| formula | space group | case | functional | remark | result |
|---|---|---|---|---|---|
| cation-anion co-doped bulk AlN in the graphite-like hexagonal phase (sheets held planar, Ca replacing 8.33% of cations and O replacing 8.33% of anions) | - | cell and ions relaxed to zero stress, single Al₄₄Ca₄N₄₄O₄ SQS cell | HSE06 on r2SCAN+rVV10 geometries | not checked against measurements | highest filled level relative to the wurtzite phase's (aligned at the anions) 0.64 eV; lowest empty level relative to the wurtzite phase's (aligned at the anions) 0.25 eV |
| ferroelectric orthorhombic HfO₂ | - | Mn_Hf defect, growth conditions chosen to minimise the dopant's formation energy, chemical potentials of -2.88 eV (Mn) and -8.03 eV (Hf) referenced to the elements | r2SCAN with HSE06 band edges | not checked against measurements | formation energy with Fermi level at valence band top (charge +1) 0.72 eV; formation energy with Fermi level at valence band top (charge 0) 1.53 eV; formation energy with Fermi level at valence band top (charge -1) 3.76 eV; formation energy with Fermi level at valence band top (charge -2) 6.75 eV; formation energy with Fermi level at valence band top (charge -3) 12.85 eV; formation energy with Fermi level in mid gap 0.67 eV |
| the gas-phase dissociation CF2Br⁻ → CFBr⁻ + F | - | - | ωB97M-V//ωB97X-D3(BJ) | not checked against measurements | dissociation energy at 0 K 5.06 eV |
| clean Cu(111) surface | - | reaction BuNH2 → C4H10N* + H* (by C-H scission; BuNH2 = butylamine), 0.88 nm² surface unit cell | r2SCAN+rVV10 | - | C-H distance at the transition state (a bond that the reaction breaks) 2.03 Å; lower bound on the transition state's imaginary frequency 100 cm-1; zero-point correction to the transition-state energy (relative to the separated reactants) -0.19 eV |
| monoclinic ZrO₂ | P2₁/c | C_O-C_O pair, charge -2, on the O site with 4 Zr at 2.15 to 2.27 Å and the O site with 3 Zr at 2.05 to 2.16 Å, atom: C with 1 C at 1.52 Å and 4 Zr at 2.13 to 2.29 Å, part of the defect | HSE06 ΔSCF on r2SCAN geometries | such values missed their lab check | core-level C 1s binding-energy shift (relative to interstitial C at charge +4) -10.97 eV |
| amorphous InGaZnO₄ generated with a cooling rate of 3 K/ps | - | Ga atom (bonded to 5 O; 3.92 Å from the defect) (the higher in coupling of 2 such) at interstitial H (charge -1; as H on metal; nearest metals Ga at 1.7 Å, Zn at 1.9 Å, Ga at 2.4 Å, Ga at 2.6 Å and Ga at 3.2 Å) | LAK on r2SCAN geometries | such values missed their lab check; a learned potential made the glass; usually not the lowest form at this charge | quadrupole coupling C_Q of ⁷¹Ga 7.7 MHz |
| clean GaN(101̄0) | - | etch step PF3(g) → F (on 1 Ga) + PF2 (on 1 Ga and 1 N) (PF3 breaking its P-F bond), 0.99 nm² supercell | r2SCAN+rVV10 | charges from the smooth valence density | total Bader charge of the atoms that came from the gas (with the products adsorbed) 0.16 e |
| bond-cleaving attack of H₃PO₄ on the Si–O bond of the Si cluster model SiH₂(SiH₃)-OH in water | - | extra explicit waters: 3, etchant: 1 M, mechanism: associative | PBE0-D3(BJ)/SMD//B3LYP-D4 | this method missed its lab check; no saddle was found, so a constrained structure stands in for it | Gibbs energy of the second transition state relative to the separated reactants (Si-O breaks, 25 °C) 33.9 kJ/mol |
| second intermediate in the aqueous cleavage of the Si-O bond of Si(OH)3-OSi(OH)3 (a cluster model of SiO2) by water (helped by H3PO4) | - | 3 further explicit waters, etchant at 1 mol/L, associative path; at this point: adduct | B3LYP-D4/C-PCM | a structure keeps a stray imaginary mode | Si-O distance (bond to the leaving group) 1.900 Å |
| AlN(101̄0) fully covered with Al–NH₂ and N–H groups (one adsorbate per top-layer Al or N) | - | band of the Al-N stretch of NH2 bonded to Al (mixed with the motion of the slab's own bonds; one mode per cell) at the reacting site after the step N-H* + Hf(NEtMe)4 → N-Hf(NEtMe)3* + HNEtMe, 0.9 nm² supercell | r2SCAN+rVV10 | noisy force constants; the product may have lower forms | Cartesian force constant between the bond's two atoms (along the bond) 15.8 eV/Å²; share of the named motion in the band 75 % |
| α-quartz SiO₂ | P3₂21 | Ge_Si-Hᵢ pair, charge 0, spin 1/2, about C1 symmetry, nucleus: Ge with 3 O at 1.74 to 1.80 Å, part of the defect and with the most spin | r2SCAN on HSE06 geometries | this charge is never the stable one | quadrupole coupling eQVzz/h of ⁷³Ge -15.6 MHz; net spin on the atom (in its Voronoi cell) 0.527 electrons |
| TS of the addition reaction MoO₂F₂(g) + SiH₄(g) → Mo(SiH₃O)(OH)F₂(g) | - | singlet PES | ωB97X-D3(BJ) | - | H-Si distance (breaking bond) 1.77 Å; H-Si Mayer bond order (breaking bond) 0.45; H-O distance (forming bond) 1.27 Å; H-O Mayer bond order (forming bond) 0.42; Si-O distance (forming bond) 1.99 Å; Si-O Mayer bond order (forming bond) 0.56 |
| the reaction Rh(PF3)3* → Rh(PF3)2* + PF3* on Al/Rh-terminated RhAl(110) | - | - | harmonic transition-state theory on r2SCAN+rVV10//rev-vdW-DF2 | the same calculation in rev-vdW-DF2 missed its lab check on barriers | log10 of the forward rate constant in s⁻¹ (200 °C) 5.3; log10 of the forward rate constant in s⁻¹ (300 °C) 6.5; log10 of the forward rate constant in s⁻¹ (400 °C) 7.4; log10 of the backward rate constant in s⁻¹ (300 °C, per site at unit coverages) -0.5 |
| pristine β-Si₃N₄(0001) | - | Cl atom (bonded to Si of the surface) of reacted SiH2Cl2 (split into ClH2Si (on N and Si) and Cl (on Si)), adsorption density 0.67 nm⁻² | HSE06 ΔSCF on r2SCAN+rVV10 geometries | its lab check passed, but had no case like this; the surface is metastable, as it has a lower form; other products may be lower | core-level Cl 2p3/2 binding energy (from the vacuum level of the adsorbate-free surface, calibrated to one measured line) 205.12 eV |
| gallium-doped wurtzite Al₀.₇₅Sc₀.₂₅N (8.33% of cation sites) | - | (0001) film, +1% biaxial strain, one Al₃₂Sc₁₂Ga₄N₄₈ SQS | DFT-r2SCAN | not checked against measurements | lattice constant a 3.259 Å; lattice constant c 4.988 Å |
| the gas-phase dissociative ionization e⁻ + IrCl(CO)2 → Ir(CO)2 + Cl⁺ + 2 e⁻ | - | - | B2GP-PLYP-D3(BJ)//ωB97X-D3(BJ) | not checked against measurements | thermochemical threshold energy at 0 K 16.87 eV |